Computed values

MACE-MPA-0 (machine-learned potential) run on ZrNiCuAl [F-43m], +0.75% biaxial strain in the (001) plane (remark: without LO-TO splitting) finished: highest Γ-point phonon frequency = 267 cm^-1
DFT (PBEsol) run on LaCu₂GaGe [I4mm, No. 107], in the LaRh₂GaGe lattice finished: DOS near EF (about ±0.2 eV) = 0.379 states/eV per atom, Drude ħω_p (rms average over x, y and z) = 5.144 eV, free-carrier plasma energy in the ab plane = 4.755 eV, Drude plasma frequency for light polarized along c = 5.845 eV, ⟨ρλ⟩ (orientational average) = 13.70 10⁻¹⁶ Ω m², (ρλ)_ab = 15.35 10⁻¹⁶ Ω m²
PET-MAD-S 1.6 (machine-learned potential) run on Ti₄C₃N [P4/mmm, No. 123] finished: formation energy from the elements = -1.31 eV/atom
r²SCANh run on Li₂ZnPbO₄ [I4̄2m, No. 121], in the Li₂CdPbO₄ lattice finished: calculated bandgap = 1.61 eV
hybrid DFT (HSE06) run on TlCaRhI₆ [P312, No. 149] finished: volumetric mass density = 4.870 g/cc, avg. NN distance rNN = 2.833 angstrom, unit-cell edge length a = 7.623 angstrom, c lattice constant = 7.513 angstrom, mean Ca-site bond distance (CN = 6) = 3.120 angstrom
r²SCAN+rVV10 run on GeTe2 [P63mc] (remark: without LO-TO splitting) finished: highest Γ-point phonon frequency = 185 cm^-1
DFT (r2SCAN) run on Hf₂WIn [P4/mmm, No. 123] finished: B0 = 141 GPa
WC run on GeSi3 [P-4m2], -0.75% biaxial strain in the (001) plane finished: E(ε) − E(0) = 1.209 meV/atom, mean in-plane stress (negative in compression) = -1.231 GPa